{"formula": "O_i near the a-ZrO2/a-Al2O3 interface", "case": "amorphous Al2O3 side of interface 1, depth 1.5 Å, bound to 1 Al and 3 Zr in the +2 charge state, 3 Al and 1 Zr in the -2 state", "xc": "TASK", "remark": "one site in one model; a metastable level in HSE06; the glass itself may hold the carrier; the defect moves or rebonds away from this site; its depth differs with its charge; the same calculation in HSE06 missed its lab check", "(+2/+1) charge transition level above the VBM of amorphous ZrO2 [eV]": 0.84}